Simulation summary

Q: What does r2SCAN meta-GGA give for an O atom (bonded to 2 In and 1 Zn; 3.73 Å from the defect) at an O vacancy (charge 0; the missing O was bonded to 1 In, 1 Ga and 1 Zn; nearest metals Ga at 1.4 Å, In at 1.8 Å, Zn at 2.0 Å, In at 3.6 Å and In at 3.8 Å) in amorphous phase of In-Ga-Zn-O with 2:1:1 cation stoichiometry (remark: such values missed their lab check; a learned potential made the glass)?
A: The ¹⁷O NMR quadrupolar coupling parameter C_Q is 4.73 MHz and the quadrupolar asymmetry is 0.26.

Q: What does LAK on r2SCAN geometries give for an O atom (bonded to 2 In and 1 Ga; to 3 In and 1 Ga without the defect; 3.47 Å from the defect) at interstitial H (charge -1; as a hydroxyl; nearest metals Ga at 2.4 Å, Ga at 2.6 Å, Zn at 2.9 Å, In at 2.9 Å and Zn at 3.0 Å) in a-InGaZnO₄ (remark: such values missed their lab check; a learned potential made the glass; it may ionize in a larger cell; metals trap two of the electrons, and in HSE06 such forms are almost never as stable as charge +1; includes a lasting rearrangement of the glass)?
A: The ¹⁷O NMR quadrupolar coupling parameter C_Q is 4.11 MHz.

Q: What does r2SCAN with semicore states give for an O atom (bonded to 2 In, 1 Ga and 1 Zn at 1.85 to 2.30 Å) in amorphous In-Ga-Zn oxide (In:Ga:Zn = 1:1:2) (defect-free, quenched sample 1) (remark: such values missed their lab check; a learned potential made the glass)?
A: The ¹⁷O NMR quadrupolar coupling parameter C_Q is 2.79 MHz.

Task: estimate the r2SCAN with semicore states result for an O atom (bonded to 3 Ga at 1.79 to 1.90 Å) in a-Ga₂O₃ (non-defective cell, melt-quench realization 1) (remark: such values missed their lab check; a learned potential made the glass).
Answer: ¹⁷O NMR quadrupolar coupling parameter C_Q 5.31 MHz

Q: What does r2SCAN meta-GGA give for an O atom (bonded to 1 In and 2 Ga; 3.39 Å from the defect) at an O vacancy (charge +2; the missing O was bonded to 1 In and 2 Ga; nearest metals Ga at 2.0 Å, Ga at 2.1 Å, In at 2.2 Å, Ga at 3.2 Å and In at 3.2 Å) in amorphous In-Ga-O with In:Ga = 3:1 (remark: such values missed their lab check; a learned potential made the glass)?
A: The ¹⁷O NMR quadrupolar coupling parameter C_Q is 5.54 MHz and the quadrupolar asymmetry is 0.12.

Q: What does HSE06 on r2SCAN geometries give for an O atom (bonded to 2 Ga and 2 Zn; 2.53 Å from the defect) at interstitial H (charge -1; as a hydroxyl; nearest metals Zn at 2.4 Å, Ga at 2.5 Å, Ga at 2.6 Å, In at 2.8 Å and Ga at 2.8 Å) in amorphous In-Ga-Zn oxide (In:Ga:Zn = 2:1:2) (remark: such values missed their lab check; a learned potential made the glass; the structure isn't a minimum in HSE06; it may ionize in a larger cell; metals trap two of the electrons, and in HSE06 such forms are almost never as stable as charge +1; includes a lasting rearrangement of the glass)?
A: The ¹⁷O NMR quadrupolar coupling parameter C_Q is 2.73 MHz.

Task: estimate the r2SCAN meta-GGA result for an O atom (neighbours Ga at 1.95 Å (which has 6 O), In at 2.12 Å (5 O), Zn at 2.18 Å (5 O), In at 2.27 Å (5 O); 2.4 Å from the defect) at interstitial H (charge -1; as H on metal; nearest metals Zn at 1.8 Å, In at 1.8 Å, Ga at 2.5 Å, Ga at 3.1 Å and In at 3.2 Å) in amorphous phase of In-Ga-Zn-O with 2:2:1 cation stoichiometry (remark: such values missed their lab check; a learned potential made the glass; usually not the lowest form at this charge).
Answer: ¹⁷O NMR quadrupolar coupling parameter C_Q -2.84 MHz and quadrupolar asymmetry 0.61

Task: estimate the r2SCAN meta-GGA result for an O atom (bonded to 3 In and 1 Ga at 1.87 to 2.41 Å) in amorphous In-Ga-O with In:Ga = 1:1 (non-defective cell, melt-quench realization 4) (remark: such values missed their lab check; a learned potential made the glass).
Answer: ¹⁷O NMR quadrupolar coupling parameter C_Q 3.16 MHz and quadrupolar asymmetry 0.32